Simulation summary

compound & space group & functional & remark & energy relative to the composition-weighted average of Ge3Sn3N8 and Ge3Sn3P8 in their P-6 forms [meV per atom] \\
\hline
Ge3Sn3P2N6 & P-6, hexagonal & PET-MAD-S 1.6 (machine-learned potential) & doubtful: the cell and its end members may not have kept one structure & 117.0 \\